DFT results

Compound; Theory; Gate voltage at threshold [V]; Base-10 logarithm of the gate leakage current density [A/cm²]; Channel charge per unit area [10¹²/cm²]; EWF [eV]; Interfacial separation energy [J m-2]
TiN gate on the HfO2/SiO2 dielectric bilayer (2.1 nm/0.7 nm) with 3 O-plane and 4 contact-plane sites unoccupied and a cap plane containing 1 aluminum and 2 zirconium atoms; LDA; 0.387; -5.72; 4.34; 4.60; 10.1